First-principles data

We ran r2SCAN+rVV10 on monoclinic germanium(IV) selenide (C2/c, #15) and found that its κ$_{lat}$ along the a axis at 300 K from the phonon Boltzmann equation in r2SCAN is 5.67 W m-1 K-1, its lattice thermal conductivity along the b axis at 300 K (BTE, r2SCAN) is 0.87 W m-1 K-1, its c-axis lattice thermal conductivity at 300 K from the Boltzmann transport equation with r2SCAN is 11.65 W m-1 K-1, its phonon MFP at 50% of cumulative κ$_L$ at 300 K from the Boltzmann transport equation with r2SCAN is 19.6 nm, its directionally averaged lattice thermal conductivity κ$_l$ at 300 K for a monoisotopic composition (Peierls–Boltzmann equation, r2SCAN) is 4.55 W m-1 K-1 and its four-phonon scattering fraction for heat-carrying modes at 300 K from the Boltzmann transport equation with r2SCAN is 19.1 %.